DFT results

LaPtCuAl₅ [Imm2] was studied in r2SCAN, where its average Bader volume of La equals 22.6 Å3, its average Bader volume of Pt equals 37.2 Å3, its average Bader volume of Cu equals 26.0 Å3 and its average Bader volume of Al equals 11.8 Å3.

Within r2SCAN+rVV10, Cs3MgCd2Cl9 [P-3m1] is found to have an average Bader volume of Cs of 35.6 Å3, an average Bader volume of Mg of 5.6 Å3, an average Bader volume of Cd of 15.4 Å3 and an average Bader volume of Cl of 29.8 Å3.

Within r2SCAN+rVV10, PuI2Cl6 [C2/c] is found to have an average Bader volume of Pu of 18.9 Å3, an average Bader volume of I of 40.3 Å3 and an average Bader volume of Cl of 32.7 Å3.

Within r2SCAN+rVV10, Cs3Cd2Br3Cl4 [Immm] is found to have an average Bader volume of Cs of 38.4 Å3, an average Bader volume of Cd of 16.0 Å3, an average Bader volume of Br of 34.8 Å3 and an average Bader volume of Cl of 33.9 Å3.

Within r2SCAN+rVV10, WTeSe3Br [P-1] is found to have an average Bader volume of W of 14.0 Å3, an average Bader volume of Te of 30.3 Å3, an average Bader volume of Se of 27.6 Å3 and an average Bader volume of Br of 34.1 Å3.

LaIrZn₂ [Cmcm] was studied in r2SCAN, where its average Bader volume of La equals 21.8 Å3, its average Bader volume of Ir equals 24.0 Å3 and its average Bader volume of Zn equals 16.7 Å3.

Within r2SCAN+rVV10, Zn3PBr2F [Pm] is found to have an average Bader volume of Zn of 14.8 Å3, an average Bader volume of P of 27.9 Å3, an average Bader volume of Br of 36.1 Å3 and an average Bader volume of F of 17.4 Å3.

Within r2SCAN+rVV10, AcTeBr [Pnma] is found to have an average Bader volume of Ac of 25.4 Å3, an average Bader volume of Te of 42.9 Å3 and an average Bader volume of Br of 30.1 Å3.

Rb₂CaEuP₂ [P4̄m2] was studied in r2SCAN+rVV10, where its average Bader volume of Rb equals 32.8 Å3, its average Bader volume of Ca equals 15.8 Å3, its average Bader volume of Eu equals 23.1 Å3 and its average Bader volume of P equals 48.5 Å3.

Within r2SCAN, ScZr₇ [Fm3̄m] is found to have an average Bader volume of Sc of 13.8 Å3 and an average Bader volume of Zr of 24.8 Å3.

Li2PtH2 [Immm] was studied in r2SCAN, where its average Bader volume of Li equals 3.3 Å3, its average Bader volume of Pt equals 24.3 Å3 and its average Bader volume of H equals 9.1 Å3.

Sr₄Au₃Bi [I4/mmm] was studied in r2SCAN, where its average Bader volume of Sr equals 20.1 Å3, its average Bader volume of Au equals 37.3 Å3 and its average Bader volume of Bi equals 45.1 Å3.

Ba₂AgGe [P2₁/m] was studied in r2SCAN, where its average Bader volume of Ba equals 32.8 Å3, its average Bader volume of Ag equals 35.2 Å3 and its average Bader volume of Ge equals 39.6 Å3.

C₂H₈MnN₁₀ [P2₁] was studied in r2SCAN+rVV10, where its average Bader volume of Mn equals 9.8 Å3, its average Bader volume of C equals 9.8 Å3, its average Bader volume of N equals 13.7 Å3 and its average Bader volume of H equals 5.1 Å3.

Within r2SCAN, Ag₃SnBr₂F₆ [C2/m] is found to have an average Bader volume of Ag of 19.0 Å3, an average Bader volume of Sn of 9.4 Å3, an average Bader volume of Br of 29.5 Å3 and an average Bader volume of F of 14.9 Å3.

Within r2SCAN+rVV10, Li₃InBr₆ [C2/c] is found to have an average Bader volume of Li of 3.9 Å3, an average Bader volume of In of 14.9 Å3 and an average Bader volume of Br of 36.4 Å3.

La₄Ni₃Pd [Pmm2] was studied in r2SCAN, where its average Bader volume of La equals 23.9 Å3, its average Bader volume of Ni equals 21.9 Å3 and its average Bader volume of Pd equals 26.4 Å3.

Within r2SCAN, Mg2Pb [Fm-3m] is found to have an average Bader volume of Mg of 8.6 Å3 and an average Bader volume of Pb of 62.5 Å3.

Within r2SCAN+rVV10, Ag₃Bi₂GeTe₆ [C2/m] is found to have an average Bader volume of Ag of 20.5 Å3, an average Bader volume of Bi of 26.3 Å3, an average Bader volume of Ge of 20.4 Å3 and an average Bader volume of Te of 32.9 Å3.

Ru₅Rh₃ [Pmm2] was studied in r2SCAN, where its average Bader volume of Ru equals 13.4 Å3 and its average Bader volume of Rh equals 13.8 Å3.

Within r2SCAN, Mg2Rh3Ga [Cmmm] is found to have an average Bader volume of Mg of 5.0 Å3, an average Bader volume of Rh of 21.2 Å3 and an average Bader volume of Ga of 11.7 Å3.

Ca₄HfTa₃N₈ [R3̄m] was studied in r2SCAN, where its average Bader volume of Ca equals 11.2 Å3, its average Bader volume of Hf equals 10.7 Å3, its average Bader volume of Ta equals 10.8 Å3 and its average Bader volume of N equals 13.4 Å3.

Ni₅AuAl₄ [P4/mmm] was studied in r2SCAN, where its average Bader volume of Ni equals 16.3 Å3, its average Bader volume of Au equals 17.5 Å3 and its average Bader volume of Al equals 5.7 Å3.

Zr3Au4Sn4 [I-42m] was studied in r2SCAN, where its average Bader volume of Zr equals 15.5 Å3, its average Bader volume of Au equals 28.9 Å3 and its average Bader volume of Sn equals 26.4 Å3.